Formula	System	Functional	Remark	ΔBE(Al 2p3/2) vs. the substrate peak [eV]
clean (110)-oriented NiAl surface	surface Al atom (bonded to 6 Ni and 2 Al, and to Cl of the adsorbate; 0.2 Å above the adsorbate-free surface's top heavy atom; one of 2 alike) beside intact adsorbed AlMeCl2, coverage 1.08 per nm²	RPBE ΔSCF on r2SCAN+rVV10 geometries	its lab check passed, but had no case like this	0.45
amorphous Al2O3 with 7.2 OH per nm²	surface Al atom (bonded to 4 O, and to N of the adsorbate; 1.7 Å below the adsorbate-free surface's top heavy atom) beside intact adsorbed SiMe2(NMe2)2, coverage 0.90 per nm²	PBEsol ΔSCF on r2SCAN+rVV10 geometries	its lab check passed, but had no case like this; one small patch, and a learned potential made the glass; the surface is metastable, as it has a lower form	0.72
bare AlN(10-10)	surface Al atom (bonded to 3 N, and to O of the adsorbate; level with the adsorbate-free surface's top heavy atom) beside intact adsorbed acetic acid, coverage 1.08 per nm²	PBEsol ΔSCF on r2SCAN+rVV10 geometries	its lab check passed, but had no case like this; at best metastable, as a reacted form is lower	0.49
clean (110)-oriented RuAl surface	Al atom (bonded to 3 N, and to 2 Ru and Al of the surface) of intact adsorbed Al(NMe2)3, coverage 1.00 per nm²	RPBE ΔSCF on r2SCAN+rVV10 geometries	its lab check passed, but had no case like this	1.63